Computed values

formula; symmetry; case; method; remark; minimum Nb–Nb nearest-neighbor distance [Å]; smallest separation between any niobium atom and its nearest copper neighbour [Å]; smallest separation between any niobium atom and its nearest aluminum neighbour [Å]; minimum Cu–Cu nearest-neighbor distance [Å]; smallest separation between any copper atom and its nearest aluminum neighbour [Å]; minimum Al–Al nearest-neighbor distance [Å]
CuAl2; No. 140; randomly distributed Nb_Al substitutional defects, Al-site fraction 4%, overall site fraction 2.9/100; DFT (PBEsol); many defects may have changed form on relaxing; 3.54; 2.65; 2.60; 2.36; 2.40; 2.60